Simulation summary

r²SCAN+rVV10 predicts that AgCu2 in Cmcm has a density of states within about 0.2 eV of the Fermi level of 0.290 states/eV per atom.